cinnabar-type HgO, uniaxially strained by -0.75% along [1-100] by PBE+D3(BJ) (remark: doubtful) -> average nearest-neighbor distance 2.072 Å, shortest center-to-vertex distance in the O coordination polyhedron 2.072 Å, longest center-to-vertex distance in the O coordination polyhedron 2.072 Å
hexagonal ordered W0.5Mo0.5S2 (No. 187), +2.25% (0001) biaxial strain, out-of-plane dimension fixed by PBE+D3(BJ) -> average nearest-neighbor distance 2.420 Å, shortest center-to-vertex distance in the W coordination polyhedron 2.423 Å, longest center-to-vertex distance in the W coordination polyhedron 2.423 Å
tetragonal Cs2GeBrI5 (No. 107), in the Cs2SnBrI5 lattice by LDA -> average nearest-neighbor distance 2.959 Å, mean Ge-site bond distance (CN = 6) 2.709 Å
tetragonal Ti2Ge2SeS (No. 99), in the Zr2Ge2SeS lattice by LDA -> average nearest-neighbor distance 2.659 Å, mean Ti-site bond distance (CN = 9) 2.774 Å
monoclinic ordered Mg0.5Zn0.5O (No. 6), -2.25% (001) biaxial strain, out-of-plane dimension fixed by GGA-PBE -> average nearest-neighbor distance 1.960 Å, shortest center-to-vertex distance in the Mg coordination polyhedron 1.948 Å, longest center-to-vertex distance in the Mg coordination polyhedron 1.973 Å
tetragonal BaAl2TiO6 (No. 123), in the BaAl2ZrO6 lattice by GGA-PBEsol -> average nearest-neighbor distance 1.989 Å, mean Ti-site bond distance (CN = 12) 2.501 Å
orthorhombic Ag3Sn (No. 59), in the Cu3Sn lattice by GGA-PBE -> average nearest-neighbor distance 2.695 Å, mean Ag-site bond distance (CN = 12) 2.747 Å
Zr6FeTe2 (P-62m), +3% uniaxial strain along [1-100], other dimensions held by GGA-PBEsol -> average nearest-neighbor distance 2.797 Å, shortest center-to-vertex distance in the Te coordination polyhedron 2.962 Å, longest center-to-vertex distance in the Te coordination polyhedron 3.096 Å